Formula	Symmetry	System	Functional	Result
orthorhombic LaIrPd	Imma	-	HSE06	density of states within about 0.4 eV of the Fermi level 0.503 states/eV per atom; shear modulus (Hill average) 44.54 GPa; Young's modulus (Hill average) 121.5 GPa; Poisson's ratio (Hill average) 0.364; longitudinal speed of sound in a polycrystal 4.058 km/s; transverse speed of sound in a polycrystal 1.879 km/s
cubic TiMn2Sb	Fm-3m	-	OFR2	density of states within about 0.4 eV of the Fermi level 0.704 states/eV per atom; spin polarisation near the Fermi level -70.04 %; largest spin moment on one atom 0.685 μB
cubic Zr4RuOs3Fe4Sn4	P-43m	-	AM05	density of states within about 0.4 eV of the Fermi level 0.388 states/eV per atom
hexagonal Pt2BiSb	P-6m2	neutral Bi vacancy (VBi), supercell size: 32 atoms	HSE03	density of states within about 0.4 eV of the Fermi level 0.453 states/eV per atom
monoclinic Ta2Ti6Si5Ge3	Pm	-	vdW-DF-cx	density of states within about 0.4 eV of the Fermi level 0.612 states/eV per atom
hexagonal Y6RhIn2	P-62m	neutral Y vacancy (VY) (14-fold site), supercell size: 27 atoms	r2SCAN+SOC	density of states within about 0.4 eV of the Fermi level 1.079 states/eV per atom
cubic TiTaNbRh	F-43m	Zr-on-Ta substitution (ZrTa), substituted fraction x = 1/8	PBEsol	density of states within about 0.4 eV of the Fermi level 0.878 states/eV per atom
monoclinic Pd3Au2Al	C2/m	-	r2SCAN+SOC	density of states within about 0.4 eV of the Fermi level 0.285 states/eV per atom